Simulation summary

Calculations on Mo6SnPb (space group Pm-3, #200) with DFT-r2SCAN yield an a-axis length of 5.129 Å, a theoretical density of 11.10 g/cm^3 and a ⟨d_NN⟩ of 2.609 Å. Calculations on In7NP6 (space group R3m, #160) with DFT-PBEsol yield a heat of formation of -0.10 eV per atom. Calculations on TaPt3Se8 (space group C2/m, #12) (under 6 GPa pressure) with r2SCAN+D3(BJ) yield a mean density of states in a window of roughly ±0.4 eV centred on E_F of 0.312 states/eV per atom. Calculations on FeCoPd4 (space group P21/m, #11) with DFT-PBEsol yield a calculated energy band gap of 0.00 eV. Calculations on InSiGe2C3N (space group Pm, #6) with DFT-HSE06 yield an electron effective mass m* of 0.36 m_0. With LAK, we obtain for HfTa3Si2C6 (space group P3m1) (remark: doubtful: it includes the strain energy of another functional's geometry) a heat of formation of -0.10 eV per atom. Calculations on Au5Al (space group P4/mmm) with DFT-r2SCAN yield a mean density of states in a window of roughly ±0.2 eV centred on E_F of 0.272 states/eV per atom. With DFT-r2SCAN, we obtain for CuCo2Sn2 (space group Pmma, #51) ((100) biaxial strain, ε = +1.6%) a magnetic moment of 0.35 μB/atom. Calculations on Co2Cu2Ni (space group P-1, #2) (ordered, space group P-1, 50% unlike pairs) with DFT-r2SCAN yield a volume per atom of 11.1 Å^3/atom. With DFT (LDA), we obtain for CaAuGe2 (space group Cmcm) a calculated energy band gap of 0.00 eV. With DFT-HSE06, we obtain for SrCaPd2Al4Si2 (space group C2, #5) ((100) biaxial strain, ε = -2.4%) a mean density of states in a window of roughly ±0.2 eV centred on E_F of 0.218 states/eV per atom and a mean in-plane stress (negative in compression) of -4.000 GPa. Calculations on HfV2CrN4 (space group Cmmm, #65) (with the lattice vectors of TiV2CrN4) with DFT-PBEsol (remark: doubtful) yield a magnetic moment of 0.00 μB/atom.